Calculated properties

According to SevenNet-0 (machine-learned potential), Hg3 La2 Mg3 Pd6 Sr1 [F222, no. 22] has a B<sub>0</sub> of 72 GPa.

At the DFT (PBEsol) level, Co5 Ir3 Ti4 [Pm, no. 6] shows an atomic volume of 12.7 A^3/atom.

At the GFN1-xTB (tight binding) level, Al5 As6 Ga3 Sb2 [Cm, no. 8] shows an atomic volume of 23.3 A^3/atom.

According to hybrid DFT (HSE06), a neutral missing La atom in La2 P4 Pt1 Rh3 [C222, no. 21] (30-atom supercell, referenced to the pure elements) (remark: doubtful: it includes the strain energy of another functional's geometry) has a ΔE<sub>f</sub> of 5.50 eV.

According to hybrid DFT (HSE06), a neutral Ir vacancy (13-fold site) in Ir3Ge [I4/mcm] (32-atom cell) has a D(E) averaged from about 0.4 eV below to about 0.4 eV above E<sub>F</sub> of 0.407 states/eV per atom.

At the MS1 level, a neutral missing Zn atom (site 1 of 3) in Sr5 Zn6 [Cmmm, no. 65] (supercell of 33 atoms) shows a D(E) averaged from about 0.4 eV below to about 0.4 eV above E<sub>F</sub> of 0.806 states/eV per atom.

At the PBEsol+DMFT level, Ga substituting for Mn (7-fold site) in MnSe [Pmm2] (1 in 12) shows a largest screened d-shell local moment in the paramagnetic phase of 4.780 Bohr magnetons and a largest equal-time local magnetic moment of any d shell of 4.803 Bohr magnetons.

At the DFT (r2SCAN) level, Hg replacing Ag in Ag1 Bi1 Sn1 [F-43m, no. 216] (1 of 8 replaced) shows a ΔE<sub>sub</sub> of 0.31 eV.

At the rVV10 level, a neutral Al vacancy in CrAlSe3 [Cmc21] (30-atom cell) shows a net spin magnetization integrated over the cell of 15 Bohr magnetons and a max. atomic spin moment m<sub>s</sub> of 2.918 Bohr magnetons.

According to DFT (r2SCAN), In1 La1 Mg1 Zn1(110) surface [F-43m, no. 216] (7.7 Å slab) (remark: doubtful) has a work function Φ of 3.69 eV.

According to DFT (LDA), Te replacing Si in hexagonal CrSi<sub>2</sub> (1 of 18 replaced) (remark: doubtful: it includes the strain energy of another functional's geometry) has a ΔE<sub>sub</sub> of 4.89 eV.

At the DFT (r2SCAN) level, neutral Na on the Al site in Al1 Cl1 H4 Na2 O4 [P4/nmm, no. 129] (supercell of 48 atoms) shows a net spin magnetization integrated over the cell of 2 Bohr magnetons and a max. atomic spin moment m<sub>s</sub> of 0.190 Bohr magnetons.

At the PET-OMat-S (machine-learned potential) level, Co2PdNi2 [R-3m] shows a softest optical mode frequency at q = 0 (negative if unstable) of 71.04 cm⁻¹.

According to optPBE-vdW, Mg replacing vanadium in tetragonal ZnV<sub>2</sub>O<sub>4</sub> (1 of 8 replaced) has a D(E) averaged from about 0.4 eV below to about 0.4 eV above E<sub>F</sub> of 0.542 states/eV per atom, a degree of spin polarisation around E<sub>F</sub> of 5.91 %, a net spin magnetization integrated over the cell of 1.509 Bohr magnetons and a max. atomic spin moment m<sub>s</sub> of 1.471 Bohr magnetons.

At the r2SCAN+rVV10 level, Ge1 Sc2 [P4/nmm, no. 129] shows an atomic volume of 20.4 A^3/atom.

According to hybrid DFT (HSE06), neutral Ge on the Zn site in Au4 Ge1 Zn1 [Fddd, no. 70] (supercell of 36 atoms) has a D(E) averaged from about 0.4 eV below to about 0.4 eV above E<sub>F</sub> of 0.302 states/eV per atom.